Computed values

CuSnZn2O4 (P2/m) by MACE-MPA-0 (machine-learned potential) => incompressibility 118 GPa
cadmium hafnate (R-3), at 6 GPa by PBEsol => volume per atom 12 Å³ per atom
Sr6CSeCl6 (P4/mmm) by SevenNet-0 (machine-learned potential) => volume per atom 30 Å³ per atom
SiAs2O7 (P63/m) by r2SCAN => mh* (harmonic average over directions) 2.876 mₑ
CrTi2HfC2N2 (Cm), Cm order with 29% unlike pairs by PBEsol+DMFT => largest long-lived d-shell local moment in the paramagnetic state 2.161 μ_B, max. d-shell μ_inst 2.678 μ_B
PdCoNiAuIn6 (Pm), -1.5% biaxial strain in the (001) plane by PBEsol => theoretical Eg 0.0 eV
Sc4RhCo2Mg (R-3m) by HSE06 (remark: doubtful: a missing or small moment may come from starting with too little spin, or none) => volume per atom 17 Å³ per atom
LaCoPtSi2 (P4/nmm), on the lattice of LaIrPtSi2 by BLYP => density of states N(E) averaged over approximately EF ± 0.2 eV 0.556 states/eV per atom, spin polarization P close to the Fermi level 11.17 %, largest local magnetic moment (spin contribution) 0.513 μ_B